Computed values

Formula & Space group & Method & Enthalpy of formation [eV atom⁻¹] \\
\hline
La5Cu4GaAl15 & P1 & r²SCAN & -0.5 \\
ordered Sn0.5Ge0.5O2 & I4_1/a & r²SCAN+rVV10 & -1.9 \\
Sr2Y2O5 & Pnnm & r²SCAN & -3.5 \\
alpha-strontium hafnium selenide & - & r²SCAN+rVV10 & -1.9 \\
CBi2 & P4/mmm & r²SCAN+rVV10 & 0.3 \\
Cr8GaGe3C4 & P6_3/mmc & r²SCAN & -0.1 \\
CuPdO2 & Pmna & r²SCAN+U & -0.8 \\
GaNb3N6 & Pna2_1 & r²SCAN & -0.9 \\
Nb3In6Si & P2/m & r²SCAN & -0.1 \\
cobalt pernitride & Pa-3 & GGA-PBEsol & 0.1 \\
Mn2CoZn & P1 & r²SCAN & 0.0 \\
BaCaSi & P-62m & r²SCAN+rVV10 & -0.5 \\